Calculated properties

1. TaIr3Al2 (P4/mmm), at 5 GPa: HSE12s+SOC V/N 14 Å³ per atom
2. Pb2Te3 (C2/c, monoclinic): PBEsol unit cell dimension a 10.90 angstrom, b-axis lattice constant 6.683 angstrom, lattice constant c 9.574 angstrom, density ρ 8.017 g cm⁻³, mean nearest-neighbour distance 3.030 angstrom, conventional unit cell angle β 108.7 deg
3. LuZrNO2 (Imma): MACE-MPA-0 (machine-learned potential) (remark: without LO-TO splitting) top zone-centre optical mode 708 cm-1
4. CaB2S4 (I4/m, tetragonal): HSE06 calculated direct band gap 3.809 eV
5. In3Ga4P6As (Cm, monoclinic): PET-OMat-S (machine-learned potential) V/N 24 Å³ per atom
6. AsH4Br (P4/nmm, tetragonal), at the lattice parameters of PH4Br: r2SCAN+D3(BJ) (remark: doubtful) hole conductivity effective mass (directional harmonic mean) 1.068 m_e
7. Rh4Ir6NiRu (P-1, triclinic): PBEsol V/N 14 Å³ per atom
8. Ti5TaRu6 (Cmmm, orthorhombic), at the lattice parameters of Ti5TaCo6: BEEF-vdW near-Fermi-level density of states (DOS, window half-width ≈ 0.4 eV) 0.433 states/eV per atom
9. Au7Ge (Fm-3m, cubic): OFR2 (remark: doubtful) near-Fermi-level density of states (DOS, window half-width ≈ 0.2 eV) 0.310 states/eV per atom
10. In5CuSe6S2 (R3m, rhombohedral), at the lattice parameters of Sc5CuSe6S2: BLYP near-Fermi-level density of states (DOS, window half-width ≈ 0.4 eV) 0.249 states/eV per atom
11. TiV2CrC4 (R3m, rhombohedral), (0001)-plane biaxial strain: -0.75%: PET-OMat-S (machine-learned potential) strain energy 1.776 meV per atom, mean in-plane stress (negative in compression) -4.208 GPa
12. In2GaAl2N5 (I-4m2, tetragonal): PBEsol compression modulus 170 GPa